Computed values

According to r²SCAN+rVV10//rev-vdW-DF2, CH2CN adsorbed on Mo(110) (remark: the same calculation in rev-vdW-DF2 missed its lab check) has a formation energy (against CH4(g), NH3(g) and H2(g)) of 1.34 eV.
At the r²SCAN+rVV10//rev-vdW-DF2 level, Ti(CH2)Cl3 on the Si-terminated C49-TiSi2(021) surface (a < c < b) (remark: the same calculation in rev-vdW-DF2 missed its lab check) shows a formation energy (against Ti(s), CH4(g), HCl(g) and H2(g)) of -4.41 eV.
At the HISS level, the F dopant at the O site of amorphous In-Ga-O with cation ratio In:Ga = 1:2 (at an O site with original bond lengths of 1.94 and 1.97 Å (Ga–O) and 2.19 Å (In–O), EF at the CBM, relative to ½F2 and ½O2) (remark: a learned potential made the glass; not checked against measurements; one site in one model) shows a formation energy (charge +1) of -0.95 eV.
At the DD-PBE0 level, the O-site N dopant in a-InGaZnO4 (O site originally coordinated by Ga (1.83 Å) and two Zn (1.93, 1.96 Å), EF at the CBM, referenced to ½N2 and ½O2) (remark: a learned potential made the glass; not checked against measurements, and a related check on crystals missed; one site in one model) shows a formation energy (charge -1) of 3.33 eV.
At the RPBE//rev-vdW-DF2 level, Co(CH2CCH2)(CO)3 adsorbed on Co(0001) (remark: the same calculation in rev-vdW-DF2 missed its lab check) shows a formation energy (against Co(s), CH4(g), H2O(g) and H2(g)) of 10.18 eV.
At the optB88-vdW//rev-vdW-DF2 level, SiH2Cl_ad on the CoSi(100) facet terminated by both Co and Si in the presence of 20.5 preadsorbed cobalt atoms per nm² (1.17 nm² surface supercell) (remark: the same calculation in rev-vdW-DF2 missed its lab check on clean surfaces; an adsorbed state may be short-lived) shows a formation energy (against SiH4(g), HCl(g) and H2(g)) of -2.82 eV and a change in adsorption energy from the clean surface (positive if weaker) of -0.70 eV.
At the rev-vdW-DF2 level, Pt(111) with adsorbed CHCHCCHCHCHC (remark: this method missed its lab check) shows a formation energy (against CH4(g) and H2(g)) of 6.77 eV.
At the r²SCAN+rVV10//rev-vdW-DF2 level, Rh(cyclo[CH2CH2CHCHCH2CHCHCH]) adsorbed on Rh(111) precovered with 4.0 N per nm² (1.01 nm² surface supercell) (remark: the same calculation in rev-vdW-DF2 missed its lab check on clean surfaces; the slab's lower magnetic state isn't used) shows a formation energy (against Rh(s), CH4(g) and H2(g)) of 8.21 eV and a change in adsorption energy from the clean surface (positive if weaker) of 0.00 eV.
According to DD-PBE0, fluorine substituting for oxygen in amorphous indium gallium zinc oxide (In:Ga:Zn = 10:1:1) (O site originally coordinated by Ga (1.86 Å) and three In (2.18, 2.24, 2.28 Å), EF at the CBM, referenced to ½F2 and ½O2) (remark: a learned potential made the glass; not checked against measurements; one site in one model; includes a lasting rearrangement of the glass) has a formation energy (charge +1) of -0.86 eV.
At the HISS level, an O vacancy near the interface of Al2O3 on GaN(0001) (3.1 Å into the amorphous Al2O3 from interface 1, the Ga face, (0001), of GaN against Al2O3, at a site bonded to 3 Al, Fermi level at the VBM of GaN, against O2 molecules) (remark: one site in one model; not converged with the cell's size; a lower structure may be missing; not checked against measurements) shows a formation energy (charge +2) of 0.27 eV.
According to HSE06, hydrogen interstitial close to the amorphous SiO2/amorphous InGaZnO4 interface (z = 5.3 Å into a-InGaZnO4 (z = 0 at interface 1), nearest bonded atoms 1 O at q = +1 and 1 Ga at q = -1, εF = ε_VBM of a-InGaZnO4, μ set by molecular H2) (remark: one site in one model; not checked against measurements) has a formation energy (charge +1) of -2.97 eV and a formation energy (charge -1) of 4.02 eV.
At the r²SCAN+rVV10//rev-vdW-DF2 level, SiHCH3 adsorbed on Si-terminated CoSi2(111) (remark: the same calculation in rev-vdW-DF2 missed its lab check) shows a formation energy (against CH4(g), SiH4(g) and H2(g)) of -0.84 eV.
At the r²SCAN+rVV10//rev-vdW-DF2 level, Ru(0001) with adsorbed CH2N (remark: the same calculation in rev-vdW-DF2 missed its lab check) shows a formation energy (against CH4(g), NH3(g) and H2(g)) of 0.50 eV.
According to RPBE//rev-vdW-DF2, atomic Si adsorbed on Si-terminated HfSi(210) (axes b < c < a) (remark: the same calculation in rev-vdW-DF2 missed its lab check) has a formation energy (against SiH4(g) and H2(g)) of 0.17 eV.
According to r2SCAN, an O vacancy near the interface of Hf0.5Zr0.5O2/SiO2 on the (001) surface of Si (0.8 Å into the amorphous SiO2 from interface 3, the second interface of SiO2 with Hf0.5Zr0.5O2, at a site bonded to 1 Hf + 1 Si + 1 Zr, Fermi level at the VBM of Si, against O2 molecules) (remark: one site in one model; not checked against measurements) has a formation energy (charge +1) of 6.47 eV.
At the r²SCAN+rVV10//rev-vdW-DF2 level, adsorbed CH3CH2CH on ε-TaN(10-11) (N termination) (remark: the same calculation in rev-vdW-DF2 missed its lab check) shows a formation energy (against CH4(g) and H2(g)) of 1.17 eV.